First-principles data

Within ωB97M-V/C-PCM//B3LYP-D4 with no outer waters and a literature proton hydration energy, the reaction [Ta(O2)(OH)3(H2O)2](aq) ⇌ [Ta(O2)(OH)4(H2O)]⁻(aq) + H⁺(aq) (ligand, in any protonation state: peroxide) (remark: the same calculation in ωB97M-V/SMD missed its lab check) is found to have a pKa at 25 °C of 4.5.